Simulation summary

| Formula | Space group | System | Method | Remark | Substitution energy [eV] |
|---|---|---|---|---|---|
| Ni₂ThB₂C | I4/mmm | Fe substituting for Ni, 1 out of 10 | r²SCAN+rVV10 | - | 0.77 |
| wurtzite AlAs | P63mc | P substituting for As, 1 in 24 | r²SCAN+D4 | doubtful: it includes the strain energy of another functional's geometry | -0.21 |
| ZnFe2HfO6 | R3 | N substituting for O (site 2 of 2), 1 in 24 | r²SCAN+rVV10 | doubtful: it includes the strain energy of another functional's geometry | 4.42 |
| TaWSe₃Te | P3m1 | Sb substituting for W, 1 out of 4 | MACE-MPA-0 (machine-learned potential) | doubtful: it includes the strain energy of another functional's geometry | 2.73 |